Calculated properties

| formula | space group | case | method | energy difference ΔE with respect to the unstrained lattice [meV per atom] | average in-plane stress (tensile positive) [GPa] |
|---|---|---|---|---|---|
| orthorhombic MgAl₂O₄ | Imma | (010) in-plane biaxial strain of +2.4%, no out-of-plane cell relaxation | rigid-ion Morse (force field) | 16.59 | 11.51 |